First-principles data

1. (100)-oriented Cu3In3SiSe8 surface in P-4, tetragonal, a half-occupied layer of CuIn2 termination above 2 Se, from the bulk band edges: r2SCAN+rVV10 E_vac − E_CBM 4.65 eV
2. (111)-oriented pyrite-type tin dioxide surface in Pa-3, cubic, 3 O termination above Sn4O2, from the bulk band edges: hybrid DFT (HSE06) E_vac − E_CBM 6.68 eV; vs measured: SnO2 (P42/mnm): electron affinity 4.8 eV
3. silver copper indium sulfide (AgCuIn2S4) in I-4, tetragonal, (110) surface, S termination above AgIn, from the bulk band edges: DFT (r2SCAN) E_vac − E_CBM 4.98 eV
4. Ca2CrVO7 in Cm, (31-1) surface, ending in half a plane of O over O, half a plane of O and Ca, from the bulk band edges: r2SCAN+U E_vac − E_CBM 5.24 eV
5. KSn2Br5 in I4/mcm, (001) surface, ending in half a plane of Sn2Br over 2 Br, from the bulk band edges: hybrid DFT (HSE06) E_vac − E_CBM 3.37 eV
6. (001)-oriented potassium hexafluoroniobate surface in P42/mcm, tetragonal, a half-occupied layer of K termination above 2 F, from the bulk band edges: DFT (r2SCAN) E_vac − E_CBM 2.77 eV
7. (001)-oriented niobium nitride surface in I41md, tetragonal, Nb termination above N, from the bulk band edges: hybrid DFT (HSE06) E_vac − E_CBM 4.40 eV
8. NiGaCr4Se8 in F-43m, (100) surface, ending in half a plane of Ni over Cr2Se4, from the bulk band edges: DFT (r2SCAN) E_vac − E_CBM 4.97 eV